Calculated properties

dissociation step *CH$_{2}$C(C)CC(CH)CH → *CH$_{2}$C(C)CCCH + *CH on the (10$\bar{1}$5) facet of Ru | harmonic transition-state theory on RPBE//rev-vdW-DF2 | lg(k$_{fwd}$/s⁻¹) at 200 °C 7.3 | lg(k$_{fwd}$/s⁻¹) at 300 °C 8.4 | lg(k$_{fwd}$/s⁻¹) at 400 °C 9.1 | log10 k$_{b}$ (s⁻¹ per site, unit coverages) at 300 °C -1.9
dissociation of adsorbed HCl into adsorbed Cl and H on Co(0001) | harmonic transition-state theory on r²SCAN+rVV10//rev-vdW-DF2 (remark: the same calculation in rev-vdW-DF2 missed its lab check on barriers; the path may rise further; only an estimate, as no saddle converged) | lg(k$_{fwd}$/s⁻¹) at 200 °C 10.3 | lg(k$_{fwd}$/s⁻¹) at 300 °C 10.5 | lg(k$_{fwd}$/s⁻¹) at 400 °C 10.6 | log10 k$_{b}$ (s⁻¹ per site, unit coverages) at 300 °C -6.0 | log10 of the fraction of gas-phase collisions with the surface that lead to reaction at 300 °C -0.9
NH$_{3}$* + O* → NH$_{2}$* + OH* on Cu(111) | harmonic transition-state theory on r²SCAN+rVV10//rev-vdW-DF2 (remark: the same calculation in rev-vdW-DF2 missed its lab check on barriers; a lower minimum lies just before the saddle) | 200 °C forward rate constant per site at unit coverages, log10(k/s⁻¹) 8.6 | 300 °C forward rate constant per site at unit coverages, log10(k/s⁻¹) 9.3 | 400 °C forward rate constant per site at unit coverages, log10(k/s⁻¹) 9.9
H transfer from adsorbed CH$_{3}$OH to adsorbed acac, giving Hacac* + CH$_{3}$O*, on Rh(211), Hacac: acetylacetone (enol), acac: acetylacetonate | harmonic transition-state theory on optB88-vdW//rev-vdW-DF2 (remark: the same calculation in rev-vdW-DF2 missed its lab check on barriers) | 200 °C forward rate constant per site at unit coverages, log10(k/s⁻¹) 9.2 | 300 °C forward rate constant per site at unit coverages, log10(k/s⁻¹) 9.6 | 400 °C forward rate constant per site at unit coverages, log10(k/s⁻¹) 9.9 | log10 k$_{b}$ (s⁻¹ per site, unit coverages) at 300 °C 8.7
CH$_{2}$CHC* → CHCHC* + H* on N/Ti-terminated TiN(100) | harmonic transition-state theory on RPBE//rev-vdW-DF2 | lg(k$_{fwd}$/s⁻¹) at 200 °C -0.1 | lg(k$_{fwd}$/s⁻¹) at 300 °C 2.1 | lg(k$_{fwd}$/s⁻¹) at 400 °C 3.8 | log10 k$_{b}$ (s⁻¹ per site, unit coverages) at 300 °C 9.3
the reaction Al(N(CH3)3)* → Al* + N(CH3)3* on Al-terminated Al3Ta(110) | harmonic transition-state theory on r²SCAN+rVV10//rev-vdW-DF2 (remark: the same calculation in rev-vdW-DF2 missed its lab check on barriers) | lg(k$_{fwd}$/s⁻¹) at 200 °C 9.9 | lg(k$_{fwd}$/s⁻¹) at 300 °C 10.5 | lg(k$_{fwd}$/s⁻¹) at 400 °C 10.8 | log10 k$_{b}$ (s⁻¹ per site, unit coverages) at 300 °C 7.0
the reaction SiI2CH2CHCH2* → CH2CHCH2* + SiI2* on Ni/Si-terminated NiSi(111) | harmonic transition-state theory on rev-vdW-DF2 (remark: this method missed its lab check on barriers; no saddle was found on the path) | lg(k$_{fwd}$/s⁻¹) at 200 °C -0.7 | lg(k$_{fwd}$/s⁻¹) at 300 °C 1.8 | lg(k$_{fwd}$/s⁻¹) at 400 °C 3.6
the reaction HCOOH* → COOH* + H* on Ir(211) | harmonic transition-state theory on RPBE//rev-vdW-DF2 (remark: the saddle is mainly another motion than the bond's breaking) | lg(k$_{fwd}$/s⁻¹) at 200 °C 10.6 | lg(k$_{fwd}$/s⁻¹) at 300 °C 10.9 | lg(k$_{fwd}$/s⁻¹) at 400 °C 11.1 | log10 k$_{b}$ (s⁻¹ per site, unit coverages) at 300 °C 1.9 | log10 of the fraction of gas-phase collisions with the surface that lead to reaction at 300 °C -1.8
elementary step Al(CH$_{3}$CH(CH$_{2}$)CH$_{3}$)3I* → Al(CH$_{3}$CH(CH$_{2}$)CH$_{3}$)2I* + CH$_{3}$CH(CH$_{2}$)CH$_{3}$* over the Al–Sc-terminated (111) surface of Al$_{3}$Sc | harmonic transition-state theory on optB88-vdW//rev-vdW-DF2 (remark: the same calculation in rev-vdW-DF2 missed its lab check on barriers; an adsorbate has partly split) | lg(k$_{fwd}$/s⁻¹) at 200 °C 6.4 | lg(k$_{fwd}$/s⁻¹) at 300 °C 7.4 | lg(k$_{fwd}$/s⁻¹) at 400 °C 8.1 | log10 k$_{b}$ (s⁻¹ per site, unit coverages) at 300 °C 3.2
decomposition step of surface-bound cyclic CCCHCH(O)CHCH to cyclic CCCCHCH(O)CH plus adsorbed H on Mo(110) | harmonic transition-state theory on rev-vdW-DF2 (remark: this method missed its lab check on barriers) | lg(k$_{fwd}$/s⁻¹) at 200 °C 1.0 | lg(k$_{fwd}$/s⁻¹) at 300 °C 3.2 | lg(k$_{fwd}$/s⁻¹) at 400 °C 4.7 | log10 k$_{b}$ (s⁻¹ per site, unit coverages) at 300 °C 4.1
reaction Ir(CH$_{2}$CHCH$_{2}$)(CO)$_{3}$* → Ir(CH$_{2}$CHCH$_{2}$)(CO)$_{2}$* + CO* on Si-terminated IrSi(011) (axes b < a < c) | harmonic transition-state theory on rev-vdW-DF2 (remark: this method missed its lab check on barriers) | lg(k$_{fwd}$/s⁻¹) at 200 °C 11.6 | lg(k$_{fwd}$/s⁻¹) at 300 °C 12.0 | lg(k$_{fwd}$/s⁻¹) at 400 °C 12.4 | log10 k$_{b}$ (s⁻¹ per site, unit coverages) at 300 °C 5.2 | log10 of the fraction of gas-phase collisions with the surface that lead to reaction at 300 °C 0.0
reaction CH3NCH* → CH3N* + CH* on Si/Ti-terminated C54-TiSi2(131) (axes a < b < c) | harmonic transition-state theory on rev-vdW-DF2 (remark: this method missed its lab check on barriers; the surface itself rearranges) | lg(k$_{fwd}$/s⁻¹) at 200 °C 1.7 | lg(k$_{fwd}$/s⁻¹) at 300 °C 3.8 | lg(k$_{fwd}$/s⁻¹) at 400 °C 5.3 | log10 k$_{b}$ (s⁻¹ per site, unit coverages) at 300 °C -5.1
Rh(PF$_{3}$)$_{2}$* → Rh(PF$_{3}$)* + PF$_{3}$* on Al/Rh-terminated RhAl(110) | harmonic transition-state theory on RPBE//rev-vdW-DF2 (remark: an earlier saddle may be higher) | lg(k$_{fwd}$/s⁻¹) at 200 °C 3.8 | lg(k$_{fwd}$/s⁻¹) at 300 °C 5.3 | lg(k$_{fwd}$/s⁻¹) at 400 °C 6.3 | log10 k$_{b}$ (s⁻¹ per site, unit coverages) at 300 °C 5.1
elementary step Co(C$_{2}$H$_{5}$)Cl* + H* → CoCl* + C$_{2}$H$_{6}$* on Al/Co-terminated CoAl(110) | harmonic transition-state theory on r²SCAN+rVV10//rev-vdW-DF2 (remark: the same calculation in rev-vdW-DF2 missed its lab check on barriers; the energy of spin polarization is rev-vdW-DF2's; the program warned about an electronic state; only an estimate, as no saddle converged; the slab's lower magnetic state isn't used) | 200 °C forward rate constant per site at unit coverages, log10(k/s⁻¹) 6.8 | 300 °C forward rate constant per site at unit coverages, log10(k/s⁻¹) 8.0 | 400 °C forward rate constant per site at unit coverages, log10(k/s⁻¹) 8.8 | log10 k$_{b}$ (s⁻¹ per site, unit coverages) at 300 °C 9.0
elementary step MoO(NH)(OH)Cl* → MoO(OH)Cl* + NH* on the Mo/N termination of β-Mo$_{2}$N(001) | harmonic transition-state theory on r²SCAN+rVV10//rev-vdW-DF2 (remark: the same calculation in rev-vdW-DF2 missed its lab check on barriers) | lg(k$_{fwd}$/s⁻¹) at 200 °C -2.7 | lg(k$_{fwd}$/s⁻¹) at 300 °C 0.0 | lg(k$_{fwd}$/s⁻¹) at 400 °C 2.0 | log10 k$_{b}$ (s⁻¹ per site, unit coverages) at 300 °C 2.3
NH$_{3}$* + F* → NH$_{2}$* + HF* on W(110) | harmonic transition-state theory on rev-vdW-DF2 (remark: this method missed its lab check on barriers; a lower minimum lies just before the saddle) | 200 °C forward rate constant per site at unit coverages, log10(k/s⁻¹) 2.0 | 300 °C forward rate constant per site at unit coverages, log10(k/s⁻¹) 3.7 | 400 °C forward rate constant per site at unit coverages, log10(k/s⁻¹) 4.9
elementary step Mo(OH)Cl$_{4}$* + H* → MoCl$_{4}$* + H$_{2}$O* on hexagonal MoSi$_{2}$(10$\bar{1}$1) with Si termination | harmonic transition-state theory on rev-vdW-DF2 (remark: this method missed its lab check on barriers; the surface itself rearranges; the saddle is only one stage's, and another may be higher; DFT didn't follow the whole path) | 200 °C forward rate constant per site at unit coverages, log10(k/s⁻¹) -6.8 | 300 °C forward rate constant per site at unit coverages, log10(k/s⁻¹) -3.3 | 400 °C forward rate constant per site at unit coverages, log10(k/s⁻¹) -0.9 | log10 k$_{b}$ (s⁻¹ per site, unit coverages) at 300 °C 5.2
the reaction NiCp(NO)* → Ni(NO)* + (Cp)* on Si-terminated NiSi2(111) | harmonic transition-state theory on rev-vdW-DF2 (remark: this method missed its lab check on barriers) | lg(k$_{fwd}$/s⁻¹) at 200 °C 10.9 | lg(k$_{fwd}$/s⁻¹) at 300 °C 11.3 | lg(k$_{fwd}$/s⁻¹) at 400 °C 11.6 | log10 k$_{b}$ (s⁻¹ per site, unit coverages) at 300 °C 9.7 | log10 of the fraction of gas-phase collisions with the surface that lead to reaction at 300 °C 0.0
reaction SiH$_{2}$CH$_{2}$CHCH$_{2}$(a) → SiHCH$_{2}$CHCH$_{2}$(a) + H(a) on PtSi(011), Si termination, b < a < c axis convention | harmonic transition-state theory on optB88-vdW//rev-vdW-DF2 (remark: the same calculation in rev-vdW-DF2 missed its lab check on barriers) | lg(k$_{fwd}$/s⁻¹) at 200 °C 9.4 | lg(k$_{fwd}$/s⁻¹) at 300 °C 10.0 | lg(k$_{fwd}$/s⁻¹) at 400 °C 10.4 | log10 k$_{b}$ (s⁻¹ per site, unit coverages) at 300 °C 6.0
dissociation of adsorbed SiH$_{4}$ into adsorbed SiH$_{3}$ and adsorbed H on the Ru/Si-terminated (110) surface of CsCl-type RuSi | harmonic transition-state theory on rev-vdW-DF2 (remark: this method missed its lab check on barriers; it probably has a faster way to split) | lg(k$_{fwd}$/s⁻¹) at 200 °C 10.1 | lg(k$_{fwd}$/s⁻¹) at 300 °C 10.7 | lg(k$_{fwd}$/s⁻¹) at 400 °C 11.2 | log10 k$_{b}$ (s⁻¹ per site, unit coverages) at 300 °C 10.2 | log10 of the fraction of gas-phase collisions with the surface that lead to reaction at 300 °C 0.0
cleavage of hydrogen from surface-bound Si$_{3}$H$_{8}$, with SiH$_{3}$SiH$_{2}$SiH$_{2}$ and H both staying adsorbed, on Mo$_{3}$Si(110) terminated by silicon | harmonic transition-state theory on optB88-vdW//rev-vdW-DF2 (remark: the same calculation in rev-vdW-DF2 missed its lab check on barriers; it probably has a faster way to split) | lg(k$_{fwd}$/s⁻¹) at 200 °C 12.0 | lg(k$_{fwd}$/s⁻¹) at 300 °C 12.2 | lg(k$_{fwd}$/s⁻¹) at 400 °C 12.4 | log10 of the fraction of gas-phase collisions with the surface that lead to reaction at 300 °C 0.0
Al(CH$_{3}$)ClI* ⟶ Al(CH$_{3}$)I* + Cl* at the Al-terminated (110) facet of γ-phase TiAl | harmonic transition-state theory on r²SCAN+rVV10//rev-vdW-DF2 (remark: the same calculation in rev-vdW-DF2 missed its lab check on barriers; the slab's lower magnetic state isn't used) | lg(k$_{fwd}$/s⁻¹) at 200 °C 10.2 | lg(k$_{fwd}$/s⁻¹) at 300 °C 10.7 | lg(k$_{fwd}$/s⁻¹) at 400 °C 11.0 | log10 k$_{b}$ (s⁻¹ per site, unit coverages) at 300 °C 12.0 | log10 of the fraction of gas-phase collisions with the surface that lead to reaction at 300 °C 0.0
AlFI* → AlF* + I* on Al/Ir-terminated IrAl(110) | harmonic transition-state theory on optB88-vdW//rev-vdW-DF2 (remark: the same calculation in rev-vdW-DF2 missed its lab check on barriers; DFT didn't follow the whole path) | lg(k$_{fwd}$/s⁻¹) at 200 °C 10.3 | lg(k$_{fwd}$/s⁻¹) at 300 °C 10.7 | lg(k$_{fwd}$/s⁻¹) at 400 °C 10.9 | log10 k$_{b}$ (s⁻¹ per site, unit coverages) at 300 °C 7.1
reaction TiBr$_{4}$* + H* → TiBr$_{3}$* + HBr* on Al-terminated Al$_{3}$Ti(110) | harmonic transition-state theory on optB88-vdW//rev-vdW-DF2 (remark: the same calculation in rev-vdW-DF2 missed its lab check on barriers; the program warned about an electronic state; only an estimate, as no saddle converged) | 200 °C forward rate constant per site at unit coverages, log10(k/s⁻¹) -3.4 | 300 °C forward rate constant per site at unit coverages, log10(k/s⁻¹) -0.3 | 400 °C forward rate constant per site at unit coverages, log10(k/s⁻¹) 1.9 | log10 k$_{b}$ (s⁻¹ per site, unit coverages) at 300 °C 11.8